formula & symmetry & case & theory & remark & result \\
\hline
Zn2AgAu3 & P4/mmm & - & PBEsol & without LO-TO splitting & top optical phonon 176 cm⁻¹ \\
MoTiS2Te2 & P3m1 & +1.5% shear strain between [11-20] and [0001] & r2SCAN+rVV10 & - & computed band gap 0.0 eV \\
Ga2Au2CaSr & P-3m1 & +1.5% uniaxial strain along [1-100], other dimensions held & HSE06 & - & computed band gap 0.0 eV \\
MgCa3Te4 & P-43m & - & PET-OMat-S (machine-learned potential) & - & shear modulus (Hill average) 4.59 GPa; Young's modulus (Hill average) 13.04 GPa; highest zone-centre vibration of the computed cell 223.1 cm⁻¹; energy of mixing from MgTe and CaTe in the F-43m structure 14.56 meV/atom; Poisson's ratio (Hill average) 0.420; longitudinal speed of sound in a polycrystal 3.213 km/s \\
Ca6S5Se & C2/m & - & HISS & - & computed band gap 3.8 eV \\
ZrInCuSe3 & P21/m & - & r2SCAN+rVV10 & doubtful: the gap is so narrow that the bands may be inverted & hole mass (harmonic mean over directions) 0.416 m_e \\
BeCaBaSb2 & Cmc21 & -1.6% biaxial strain in the (100) plane & MGGAC & - & computed smallest direct gap 0.780 eV \\
Ga2AgCuS2Se2 & P1 & - & evGW0@r2SCAN & - & computed band gap 1.3 eV \\
AuSrBaSb & F-43m & - & PBEsol & - & lowest optical phonon at the zone centre (negative if imaginary) 42.30 cm⁻¹; birefringence (extraordinary less ordinary index) 0.000 \\
Zn2TiZrSi4 & P4mm & - & PBEsol & - & energy of formation -0.5 eV per atom \\
In7PAs6 & R3m & - & SevenNet-0+D3(BJ) (machine-learned potential) & - & shear modulus (Hill average) 19.77 GPa; Young's modulus (Hill average) 52.66 GPa; elastic constant C11 81.74 GPa; elastic constant C12 39.79 GPa; elastic constant C13 36.53 GPa; elastic constant C33 81.52 GPa \\
AgNa4Cl5 & R-3m & - & HSE06 & - & volume 22 Å³ per atom \\